Computed values

## Al2Pt (Fm-3m, #225), off-center C_Al
RPBE + defect scattering theory results
remark: not checked against measurements
residual resistivity in the dilute limit: 8.35 μΩ cm per at.%

## gas-phase reaction SbCl3(NH3) → SbCl3 + NH3
ωB97M-V//PBE0-D3(BJ) in PySCF results
remark: not checked against measurements
bond dissociation enthalpy at 298 K: 41.0 kJ/mol